Simulation summary

Q: What does a collision-limit estimate on r2SCAN-D4//PBE0-D3(BJ) give for the gas-phase reaction TiCp(NEt2)3 → TiCp(NEt2)2 + NEt2 (remark: not checked against measurements)?
A: The log10 of the upper limit to the high-pressure-limit rate constant (s⁻¹) at 200 °C is -6.5, the log10 of the upper limit to the high-pressure-limit rate constant (s⁻¹) at 300 °C is -1.7 and the log10 of the upper limit to the high-pressure-limit rate constant (s⁻¹) at 400 °C is 1.7.

Task: estimate the optB88-vdW//rev-vdW-DF2 result for acetylacetonate dissociation into CH3CCHC(CH3)O and O on the Co/Si-terminated (100) surface of CoSi (acac: acetylacetonate) (remark: the same calculation in rev-vdW-DF2 missed its lab check; the barrier may be too low, as DFT didn't follow the whole path).
Answer: intrinsic activation energy of the surface step, from the adsorbed reactant 0.85 eV

Q: What does r2SCAN give for HfOs2 (P63/mmc)?
A: The lattice parameter a is 5.177 Å and the c lattice constant is 8.536 Å.
Experiment gives it a = 5.184, c = 8.468 Å (C14).

Q: What does r2SCAN give for an O atom (bonded to 1 In, 1 Ga and 1 Zn; 3.73 Å from the defect) at interstitial H (charge +1; as a hydroxyl; nearest metals Ga at 2.2 Å, Zn at 2.3 Å, Zn at 2.4 Å, In at 3.1 Å and Ga at 3.1 Å) in reduced-density amorphous InGaZnO4 (ρ = 4.75 g cm⁻³) (remark: not checked against measurements; a learned potential made the glass; includes a lasting rearrangement of the glass; without the cell's charged background, about 0.2 eV higher per unit of positive charge; with the core hole its sign may differ)?
A: The O 1s binding energy shift in the initial-state approximation, relative to the O mean in the pristine film is 0.01 eV and the initial-state contribution to the O 1s binding energy shift, referenced to the same atom with no defect present is 0.02 eV.

Task: estimate the r2SCAN result for a Sb_{N} center in wurtzite gallium mononitride (P6_3mc, No. 186) (charge 0, atom: Sb with 4 Ga at 2.37 to 2.38 Å, part of the defect).
Answer: ground-state q_Bader(Sb) -0.66 e

Task: estimate the LDA result for an anatase cell of 8 TiO2 units with 1 In and 1 Sb occupying Ti positions (most stable of the configurations tested, unstressed, P1 space group, axes in the ideal anatase setting with a ≤ b) (remark: the same calculation in PBEsol on the r2SCAN+rVV10 structure missed its lab check).
Answer: a-axis high-frequency permittivity ε_∞ 6.04, b-axis optical permittivity 5.84 and clamped-ion dielectric constant in the c direction 5.59

Task: estimate the HSE06 result for orthorhombic tungsten monoboride (r2SCAN-relaxed structure, c < a < b).
Answer: areal ballistic conductance for transport normal to the (001) plane 1.23 ×10¹⁵ S/m², areal ballistic conductance for transport normal to the (100) plane 0.878 ×10¹⁵ S/m², areal ballistic conductance for transport normal to the (010) plane 0.947 ×10¹⁵ S/m², areal ballistic conductance for transport normal to the (110) plane 0.900 ×10¹⁵ S/m², areal ballistic conductance for transport normal to the (101) plane 1.03 ×10¹⁵ S/m² and areal ballistic conductance for transport normal to the (011) plane 1.19 ×10¹⁵ S/m²

Q: What does LDA give for polar orthorhombic (Pca21) Hf0.5Zr0.5O2 with V on 6.25% of the cation sites and N on 3.12% of the anion sites (stress-free, one quasi-random Hf15Zr15V2O62N2 cell, single domain, axis 1 the long one and 3 along the polarization as counted from fluorite) (remark: not checked against measurements)?
A: The stiffness matrix element C44 is 78 GPa, the stiffness matrix element C55 is 60 GPa and the stiffness matrix element C66 is 121 GPa.

Q: What does r2SCAN on r2SCAN+rVV10 geometries give for one N2 molecule in SiO2 glass (guest in the most stable position of one cell, its centre 3.06 Å from the nearest atom of the empty glass, nearest guest–host pair N–O at 2.97 Å) (remark: not checked against measurements; a learned potential made the glass)?
A: The solution energy E_sol (gas-phase reference, negative = bound) is -0.02 eV.

Q: What does HSE06 give for a regular Si-O bond near the interface of SiO2 on the polar faces of GaN (1.3 Å into the amorphous SiO2 from interface 1, the Ga face, (0001), of GaN against SiO2, total charge 0, reaction: Si-O + H2O → Si-OH + H-O) (remark: one path at one site in one model; an end point may not be fully relaxed; more than one step, with one saddle converged; the path dips below its end; the products have a lower arrangement; not checked against measurements)?
A: The E_a,rev is 1.89 eV.

Task: estimate the transition-state theory on r2SCAN+rVV10 result for the reaction O-H* + SiMe3(NMe2) → O-SiMe3* + HNMe2 (SiMe3(NMe2) = (dimethylamino)trimethylsilane) on amorphous Al2O3 with 7.2 OH per 100 Å² of surface (surface cell area 1.11 nm², p = 10 Pa) (remark: this method missed its lab check on sticking probabilities; a higher saddle may lie on the way; one patch of a glass that a learned potential made; the saddle may be that of another motion; the slab has a lower form).
Answer: Arrhenius activation energy of the reaction from the adsorbed state at 250 °C 0.80 eV, log₁₀ of the Arrhenius prefactor for the surface reaction starting from the adsorbed state, in s⁻¹, at 250 °C 13.1, log10 of the rate constant from the adsorbed state in s⁻¹ at 250 °C 5.4, log10 of the rate constant of the reverse reaction in s⁻¹ at 250 °C 12.8 and base-10 logarithm of the reactive sticking coefficient, 250 °C -4.8

Task: estimate the harmonic transition-state theory on r2SCAN+rVV10//rev-vdW-DF2 result for the surface reaction MoO2Br2_ads + Si_ads → MoO2Br_ads + SiBr_ads on Si-terminated Mo3Si(110) (remark: the same calculation in rev-vdW-DF2 missed its lab check on barriers; the saddle has no imaginary mode on a rigid slab; the barrier may be too low, as DFT didn't follow the whole path).
Answer: log10(k_f/s⁻¹) at 200 °C, per site at unit coverages 2.6, log10(k_f/s⁻¹) at 300 °C, per site at unit coverages 4.3, log10(k_f/s⁻¹) at 400 °C, per site at unit coverages 5.5 and 300 °C reverse rate constant per site at unit coverages, log10(k/s⁻¹) 6.4

Task: estimate the r2SCAN+rVV10 result for BCl3/m-HfO2(-111), hydroxylated (terminal OH: 2.3 nm⁻², bridging OH: 2.3 nm⁻², H2O: 2.3 nm⁻²) (not dissociated, surface concentration 0.76E14 cm-2) (remark: partly dissociated, with a bond stretched by over 18%; a bond of the surface opens).
Answer: surface distortion energy 2.33 eV, adsorbate strain energy (distortion/interaction analysis) 2.42 eV, adsorbate-surface interaction energy relative to the deformed fragments -6.84 eV, nonlocal dispersion contribution to the adsorption energy -0.46 eV, change in zero-point energy upon adsorption 0.03 eV and ω_max of the adsorbate (harmonic) 1195 1/cm

Task: estimate the harmonic transition-state theory on RPBE//rev-vdW-DF2 result for *CH2CHCO + *O → *CHCHCO + *OH on Co(0001).
Answer: log10(k_f/s⁻¹) at 200 °C, per site at unit coverages 2.7, log10(k_f/s⁻¹) at 300 °C, per site at unit coverages 4.5, log10(k_f/s⁻¹) at 400 °C, per site at unit coverages 5.9 and 300 °C reverse rate constant per site at unit coverages, log10(k/s⁻¹) 5.5

Q: What does r2SCAN give for a Sn_{Zn} center in sphalerite zinc monoselenide (net charge +2 e)?
A: The Sn off-site displacement Δr is 0.00 Å.

Task: estimate the r2SCAN result for V_O + H near the interface of a-HfO2 on a-InGaZnO4 (1.0 Å into the a-InGaZnO4 from interface 1) (remark: one site in one model; includes a wider rearrangement of the stack; a lower structure may be missing; the passivant doesn't stay bonded at the defect; not checked against measurements).
Answer: E_b(H) referenced to H interstitial 5.8 Å inside a-InGaZnO4, bound > 0, E_F = E_V of a-InGaZnO4 -0.06 eV, energy to release H to an interstitial site 5.8 Å into amorphous InGaZnO4, Fermi level at mid-gap of amorphous InGaZnO4 -0.06 eV and E_bind (> 0 if bound) relative to interstitial H 5.8 Å into amorphous InGaZnO4, E_F at CBM (a-InGaZnO4) -0.06 eV